PBEsol run on copper (Cu) (Fm-3m, No. 225), tungsten impurity atom on the (111) facet, unreconstructed vicinal (557), A-type steps, 12.4 Å terraces, W adatom attached to the step, one per 7.6 Å of step length finished: local magnetic moment on W = 1.5 μ_B
ωB97X-D3(BJ) run on gaseous Sn(hmds)2⁻, doublet, anion of: bis(bis(trimethylsilyl)amido)tin finished: stockholder (Hirshfeld) charge on Sn = 0.10 e, Hirshfeld charge on each bis(trimethylsilyl)amido ligand = -0.55 e, Hirshfeld spin population ρ_spin(Sn) = 0.70, Hirshfeld spin population on each bis(trimethylsilyl)amido ligand = 0.16
ωB97X-D3(BJ) run on gaseous IrMe3, name: trimethyliridium finished: ZPE = 2.942 eV
PBEsol ΔSCF on r²SCAN+rVV10 geometries run on clean Ru(0001), C atom (in C4H9S; bonded to 3 H and C) of reacted BuSH (split into C4H9S (on Ru) and H (on Ru)), θ = 0.99 nm⁻² (remark: its lab check passed, but had no case like this; other products may be lower) finished: C 1s core-level binding energy (CLBE, Fermi-level reference, aligned to one measured peak) = 284.46 eV
CCSD(T)//ωB97X-D3(BJ) run on the gas-phase dissociative ionization e⁻ + HMe-amd → Me-amd + H⁺ + 2 e⁻, parent molecule: N,N'-dimethylacetamidine finished: thermodynamic energy threshold E_thr at 0 K = 17.64 eV
B2GP-PLYP-D3(BJ)//ωB97X-D3(BJ) run on the gas-phase dissociative ionization e⁻ + GeF4(NHMe2) → GeF3(NHMe2)⁺ + F + 2 e⁻ (remark: not checked against measurements) finished: thermodynamic energy threshold E_thr at 0 K = 11.73 eV
r²SCAN+rVV10//PBE0-D3(BJ) run on gas-phase reaction SiH2I2 → SiHI + HI (remark: the same calculation in ωB97M-V missed its lab check on main-group barriers; the saddle lies below the separated products) finished: ΔH‡(298 K), single step = 249.2 kJ mol⁻¹
r2SCAN run on amorphous indium zinc oxide with an atomic In:Zn ratio of 1:5, metal with a share of the trapped electrons at an O vacancy (charge 0) (remark: such values missed their lab check, which had only other elements; a learned potential made the glass; some sites may ionize in a larger cell) finished: average absolute ¹¹⁵In quadrupole coupling constant C_Q over 5 sites occupied by In = 172 MHz, min abs(C_Q) for ¹¹⁵In over 5 sites where that atom is In = 84 MHz, maximum magnitude of the ¹¹⁵In quadrupolar coupling constant C_Q over 5 In sites = 295 MHz, site-to-site variation in the absolute ¹¹⁵In quadrupole coupling constant C_Q (1σ, 5 indium sites) = 83 MHz